r2SCAN meta-GGA predicts that the point defect Wᵢ in alpha-aluminium oxide (spin magnetic moments of 2 and 1 μB in charge states +2 and +1, respectively) has a mass-weighted lattice relaxation ΔQ between the +2 and +1 charge states of 1.03 amu^½ Å and a maximum displacement of any atom between the q = +2 and q = +1 geometries of 0.07 Å.
r2SCAN meta-GGA gives Ga on As's site next to a vacancy of As in zinc-blende GaAs (F-43m) (net spin 1 μB at charge 0 and 0 μB at charge -1, in a metastable form at charge -1) a mass-weighted lattice relaxation ΔQ between the 0 and -1 charge states of 2.92 amu^½ Å and a maximum displacement of any atom between the q = 0 and q = -1 geometries of 0.16 Å.